{"formula": "Sr2GeS4", "sg": "P2_1/m", "xc": "HSE06", "lattice constant a [Å]": 6.750, "b-axis length [Å]": 6.727, "unit cell dimension c [Å]": 8.252, "theoretical density [g/cm^3]": 3.505, "⟨dNN⟩ [Å]": 2.429, "β angle of the conventional unit cell [°]": 108.0, "experimental value": "density 3.51 g/cm³ (monoclinic)"}
{"formula": "In3BP4", "sg": "Imm2", "xc": "r2SCAN", "lattice constant a [Å]": 3.825, "b-axis length [Å]": 11.95, "unit cell dimension c [Å]": 8.021, "theoretical density [g/cm^3]": 4.340, "⟨dNN⟩ [Å]": 2.297, "distance from phosphorus to the closest atom in its first coordination shell [Å]": 1.787}